First-principles data

Formula	Symmetry	Method	Remark	Theoretical band gap [eV]
La$_2$Bi$_2$O$_7$	Fd-3m	hybrid DFT (HSE06)	-	0.00
Ca$_4$P$_2$Te	Fd-3m	hybrid DFT (HSE06)	-	2.27
Ba$_2$AgIrO$_6$	Fm-3m	DFT (r2SCAN)	-	0.00
Ni4CuAl3	P4/mmm	DFT (r2SCAN)	-	0.00
Li$_4$CeSc$_3$Se$_8$	R-3m	hybrid DFT (HSE06)	-	2.16
K$_2$TeBr$_4$	I4/mmm	hybrid DFT (HSE06)	-	2.57
Ba2TmO3Cl	P4/nmm	hybrid DFT (HSE06)	4f levels left out	4.95
KNaRuO$_4$	P2$_1$/m	hybrid DFT (HSE06)	-	2.63
NaIn2AcBr6	R3	hybrid DFT (HSE06)	-	4.15
BaMn4Se8	R-3m	hybrid DFT (HSE06)	-	0.00
BiAuS$_2$	P1	hybrid DFT (HSE06)	-	1.44
CeAgTeS	R-3m	hybrid DFT (HSE06)	-	2.24